First-principles data

## near-interface Si dangling bond with two Si and one O back-bonds at SiO₂ on Si-strained Si₀.₇₅Ge₀.₂₅(001), 0.7 Å into the Si0.75Ge0.25 from interface 2, total charge -1, reaction: Si-H → bare Si + H in a nearby bond
r2SCAN meta-GGA results
remark: one path at one site in one model; more than one step, with one saddle converged; the same calculation in HSE06 missed its lab check
energy of the transition state relative to the neutral passivated site alone and an electron at the conduction edge of Si0.75Ge0.25: 3.06 eV